Simulation summary

[rev-vdW-DF2] Cu(CH3C(O)CHC(CH2)O) adsorbed on Al/Cu-terminated θ-CuAl2(101) (remark: some starts fell apart, so it may be short-lived): d_max(C-O) within the adsorbate = 1.35 Å
[rev-vdW-DF2] Co(CH2CHCH2)(CO)3 adsorbed on the mixed cobalt/silicon-terminated (100) face of CoSi already covered with 6.4 chlorine atoms per square nanometer, 1.56 nm² cell (remark: the surface itself rearranges; the layer rearranges into a higher form than its reference, and a lower one may exist): d_max(C-O) within the adsorbate = 1.25 Å